| formula | symmetry | case | theory | remark | result |
|---|---|---|---|---|---|
| Al<sub>2</sub>CaO<sub>4</sub> | P2<sub>1</sub>/m | K replacing Ca, 1 in 4 | r²SCAN | - | a-axis lattice constant 5.587 Å; unit-cell edge length b 3.753 Å; lattice parameter c 7.218 Å; mean dopant-site bond length (CN = 7) 2.567 Å; relative change in mean atomic volume 2.535 % |
| Sc2Ir3Rh3B4 | P2/m | Pt substituting for Ir (site 1 of 2), 1 in 6 | LDA | doubtful: it includes the strain energy of another functional's geometry | energy of substitution 0.10 eV |
| Au<sub>4</sub>Fe(001) | I4/mmm | 9.9 Å film | HISS | - | electronic DOS in a window of about ±0.2 eV centered on the Fermi energy 0.224 states/eV per atom; spin polarisation of the electronic states near the Fermi level -15.61 %; maximum spin magnetic moment on a single atom 3.507 μB |
| Mo<sub>4</sub>HfSc | F-43m | Ta replacing Mo, 1 in 16 | BEEF-vdW | - | electronic DOS in a window of about ±0.4 eV centered on the Fermi energy 0.905 states/eV per atom |